Simulation summary

1. TiN(100) (bare) vs. a-Si$_3$N$_4$ (NH$_2$: 4.3 nm⁻², NH: 4.3 nm⁻²), initial uptake of (1-ethyl-1,4-cyclohexadiene)(ethylbenzene)ruthenium after the inhibitor acetic acid (100 Pa; a layer with a one-molecule gap in each cell wherever it stays), partial pressure of the precursor: 10 Pa: transition-state theory on r2SCAN+rVV10 (no better than guessing on published processes) (remark: this method missed its lab check on sticking probabilities; first steps on ideal surfaces, not a film's selectivity; one patch of a glass that a learned potential made; the slab has a lower form; this approach missed its lab check on selectivity; uptake on Si3N4 is rough; uptake on TiN(100) is rough) log10 of the uptake rate on TiN(100) over that on Si$_3$N$_4$ at 150 °C -8.0, log10 of the uptake rate on TiN(100) over that on Si$_3$N$_4$ at 250 °C -7.7, log10 of the uptake rate on TiN(100) over that on Si$_3$N$_4$ at 350 °C -7.5